Computed values

formula  symmetry  case  theory  remark  result
IrPdNi4Ge4Si2  I4mm  +0.8% biaxial strain in the (100) plane  r2SCAN+rVV10+SOC  -  N(E) within ~0.4 eV of EF 0.458 states/eV per atom
CuGePS  R3m, no. 160  -  r2SCAN  -  atomic volume 18.7 Å³ per atom
CsNaMgCdBi2  Pmm2, no. 25  -  MACE-MPA-0 (machine-learned potential)  -  atomic volume 37.3 Å³ per atom
La3Cu2Cd4  C2/m  -  PET-MAD-S 1.6 (machine-learned potential)  -  lowest zone-center optical phonon frequency (negative if imaginary) 28.96 cm⁻¹
Cs2MgGe  Cmcm, no. 63  -  LDA  doubtful: the gap is so narrow that the bands may be crossed or inverted  calculated min. direct gap 0.124 eV
Sn3Cu2AgS8  R-3m, no. 166  -  PET-OMat-S (machine-learned potential)  -  atomic volume 22.2 Å³ per atom
Ti2Cu2GeSiSb2  P-4m2  -  PBEsol  -  N(E) within ~0.2 eV of EF 0.340 states/eV per atom; Voigt–Reuss–Hill shear modulus 50.99 GPa; polycrystalline Young's modulus (Hill) 132.9 GPa; second-order elastic constant C11 183.2 GPa; second-order elastic constant C12 99.19 GPa; second-order elastic constant C13 90.49 GPa
TiTa2Mo  F-43m, no. 216  -  HSE06  -  N(E) within ~0.2 eV of EF 1.172 states/eV per atom; average Fermi velocity 5.656 10⁵ m/s